DFT results

We ran TM on a substitutional S impurity at the Te site in HfRb4Te4 (space group I-42m, no. 121) (1 in every 16 substituted) and found that its calculated largest energy gap near the Fermi level is 2.409 eV and its calculated energy of the lowest unoccupied state relative to the highest occupied state is 2.409 eV. We ran vdW-DF-cx on a two-dimensional (2D) nanosheet of MoWS2Se2 and found that its calculated largest energy gap near the Fermi level is 1.501 eV and its calculated energy of the lowest unoccupied state relative to the highest occupied state is 1.501 eV.